Computed values

formula  symmetry  case  theory  remark  result
gas-phase dissociative ionization e⁻ + Al(OiPr)2 → Al(OiPr)⁺ + OiPr + 2 e⁻  -  -  r²SCAN-D4//ωB97X-D3(BJ)  not checked against measurements  thermodynamic threshold energy at 0 K 11.20 eV
the reaction AlH(CH3)2I* → Al(CH3)2I* + H* on Al-terminated Al3Ta(110)  -  -  harmonic transition-state theory on optB88-vdW//rev-vdW-DF2  the same calculation in rev-vdW-DF2 missed its lab check on barriers; the saddle is mainly another motion than the bond's breaking  log10 of the forward rate constant in s⁻¹ at 200 °C 3.9; log10 of the forward rate constant in s⁻¹ at 300 °C 5.1; log10 of the forward rate constant in s⁻¹ at 400 °C 5.9; log₁₀(k_−1/s⁻¹), reverse step, per site with θ = 1 for each reacting adsorbate, T = 300 °C 7.1
HCO on Cu(111)  -  -  RPBE//rev-vdW-DF2  the same calculation in rev-vdW-DF2 missed its lab check  formation energy relative to CH₄(g), H₂O(g) and H₂(g) 3.07 eV
interstitial H in a stack of orthorhombic Hf0.5Zr0.5O2 between W(001) electrodes with 6.0 more O per nm²  -  depth in electrode 3.1 Å (from interface 2), sheet density 7.5×10¹³ cm⁻²  PBEsol  one site in one model  Bader partial charge of H -0.50 e
alpha-calcium digermanide  -  relaxed using the r2SCAN functional  LAK  -  average carrier speed at the Fermi level 4.96 ×10⁵ m/s
D022 Pd₃Ta  -  (110) single crystal, in-plane transport perpendicular to [11̄1], fully diffuse surface scattering (p = 0)  r²SCAN + a Boltzmann size-effect model  not checked against measurements; its bulk resistivity comes from a calculation that missed its lab check  electrical resistivity as a 5 nm thin film at 295 K 27.5 μΩ-cm; electrical resistivity as a 10 nm thin film at 295 K 19.1 μΩ-cm; electrical resistivity as a 20 nm thin film at 295 K 14.5 μΩ-cm
gas-phase dissociative ionization e⁻ + AlMe(SMe) → Al(SMe) + CH3⁺ + 2 e⁻  -  -  r²SCAN-D4//ωB97X-D3(BJ)  not checked against measurements  thermodynamic threshold energy at 0 K 12.01 eV
non-crystalline Ta₂O₅ with 4.7 surface OH groups per square nanometer  -  reaction O-H* + Ru(tmm)(CO)3 → O-Ru(CO)3(tmm·H)* (Ru(tmm)(CO)3 = tricarbonyl(trimethylenemethane)ruthenium) at a full inhibitor layer of bis(dimethylamino)dimethylsilane (bound by SiMe2(NMe2)2 + H* → SiC4H12N* + C2H7N; 3.1 per nm²), less one molecule per cell,, supercell area of 1.27 nm²  r²SCAN+rVV10  not checked against measurements; one patch of a glass that a learned potential made; the slab has a lower form  reaction energy with the products still adsorbed, referenced to the separated reactants -0.40 eV
Cl-transfer step from adsorbed SiCl(CH₃)₂ to the Ru(0001) surface, SiCl(CH₃)₂* → Si(CH₃)₂* + Cl*  -  -  RPBE//rev-vdW-DF2  not checked against measurements  reaction energy for separately adsorbed reactants and products -0.47 eV
unmodified HfO₂(001) in the monoclinic phase  -  ordered monolayer of the amine C8H19N (R-NH2 → RNH2*, R = octyl), molecular coverage 3.79 nm⁻², 1 per periodic cell  rev-vdW-DF2  -  N_gauche in the tails 0 per cell; avg. no. of bonds to substrate 1 per molecule; adsorbate–surface N–Hf bond length 2.34 Å
gas-phase reaction CrO2Et2 → CrO2Et + Et  -  -  a collision-limit estimate on ωB97M-V//PBE0-D3(BJ)  not checked against measurements; unsure, as CCSD(T) disagrees  upper-limit estimate of log10(k∞ / s⁻¹) at T = 200 °C 0.9; upper-limit estimate of log10(k∞ / s⁻¹) at T = 300 °C 4.3; upper-limit estimate of log10(k∞ / s⁻¹) at T = 400 °C 6.6
TiN (titanium nitride)  Fm3̄m, #225  vacancy-mediated migration of Ni, N-site substitutional–vacancy pair, vacancy also on the N site  RPBE on r²SCAN geometries  not checked against measurements; activation energies built on it missed their lab check  migration barrier in all three dimensions 2.45 eV; highest transition-state energy among the impurity hops, referenced to the ground-state impurity–vacancy complex 1.32 eV
gas-phase reaction H2O + Si(OCH3)(OSiH3)3 → CH3OH + Si(OH)(OSiH3)3  -  second reactant: a molecular model of a methoxy group; surface modeled: silica  transition-state theory with Eckart tunneling on PW6B95-D3(BJ)//ωB97X-D3(BJ)  not checked against measurements  log10(k∞/cm³ molecule⁻¹ s⁻¹) at 100 °C -27.5; log10(k∞/cm³ molecule⁻¹ s⁻¹) at 200 °C -24.9; log10(k∞/cm³ molecule⁻¹ s⁻¹) at 300 °C -23.1; log10(k∞/cm³ molecule⁻¹ s⁻¹) at 400 °C -21.8
Si₃Ge:P (space group P-4m2, 4.17% of Si sites, [P] = 1.5×10²¹ cm⁻³)  -  ordered alloy, periodic array of neutral dopants, site beside 4 Si, at the undoped r2SCAN lattice, site symmetry -42m, no spin-orbit coupling  LAK on r²SCAN geometries  not checked against measurements; another form is close in energy, and other methods may prefer it  height of the Fermi level above the conduction band bottom for rigid-band doping of the pure crystal to the same free-electron density 0.499 eV; density of states at the Fermi energy for a rigid-band model of the pristine host with equal electron density 7.3e+21 per eV per cm³
amorphous 5:1:3 indium-gallium-zinc oxide  -  In atom (bonded to 5 O; 2.89 Å from the defect) at interstitial H (charge +1; as a hydroxyl; nearest metals Zn at 2.3 Å, In at 2.6 Å, In at 2.7 Å, In at 2.8 Å and In at 2.9 Å)  r2SCAN  such values missed their lab check, which had only other elements; a learned potential made the glass  C_Q (e²qQ/h) of ¹¹⁵In -191 MHz; quadrupole asymmetry parameter η 0.84
cementite-type tricobalt carbide  -  -  rev-vdW-DF2  -  atomic volume 9.0 A^3/atom